Within transition-state theory on ωB97M-V//r²SCAN+rVV10, the reaction Mo(CO)6 → Mo(CO)5* + CO at a full inhibitor layer of butyl(dimethylamino)dimethylsilane (bound by SiMe2(nBu)(NMe2) + H* → SiC6H15* + C2H7N; 2.1 per nm²), less one molecule per cell, on a-SiO2 with an OH site density of 4.1 sites/nm² (1.45 nm² supercell, gas pressure 10 Pa) (remark: not checked against measurements; one patch of a glass that a learned potential made; the slab has a lower form; with estimated vibrations) is found to have a lg(r_net / s⁻¹) per site, competing pathways excluded, T = 150 °C of -9.3, a lg(r_net / s⁻¹) per site, competing pathways excluded, T = 250 °C of -7.6 and a lg(r_net / s⁻¹) per site, competing pathways excluded, T = 350 °C of -6.4.
Within transition-state theory on HSE06-D3(BJ)//r²SCAN+rVV10, the reaction [C4H6O2]H* + RuO4 → [C4H6O2]ORuO2(OH)* at a full inhibitor layer of butanoic acid (bound by nPrCOOH + NH2* → C4H7O2* + NH3; 4.3 per nm²), less one molecule per cell, on amorphous Si3N4 film surface with NH2 and NH site densities of 4.3 and 4.3 nm⁻², respectively (1.16 nm² supercell, gas pressure 10 Pa) (remark: not checked against measurements; its edge-sharing tetrahedra may be unusually reactive; its electronic state is in doubt; one patch of a glass that a learned potential made; the slab has a lower form; with estimated vibrations) is found to have a lg(r_net / s⁻¹) per site, competing pathways excluded, T = 150 °C of -5.3, a lg(r_net / s⁻¹) per site, competing pathways excluded, T = 250 °C of -4.1 and a lg(r_net / s⁻¹) per site, competing pathways excluded, T = 350 °C of -3.3.
The reaction [C5H7O2]* + Ru(tmm)(CO)3 → [C5H7O2]Ru(tmm)(CO)2* + CO (Ru(tmm)(CO)3 = tricarbonyl(trimethylenemethane)ruthenium) at a full inhibitor layer of acetylacetone (enol) (bound by Hacac → C5H7O2* + ½ H2; 2.5 per nm²), less one molecule per cell, on bare (0001) face of ruthenium (1.57 nm² supercell, gas pressure 10 Pa) was studied in transition-state theory on rev-vdW-DF2//r²SCAN+rVV10 (remark: not checked against measurements; from a constrained structure, not a true saddle; other bonds change too; the top may be a constrained point on the way into the layer; with estimated vibrations), where its lg(r_net / s⁻¹) per site, competing pathways excluded, T = 150 °C equals -4.1, its lg(r_net / s⁻¹) per site, competing pathways excluded, T = 250 °C equals -3.5 and its lg(r_net / s⁻¹) per site, competing pathways excluded, T = 350 °C equals -3.0.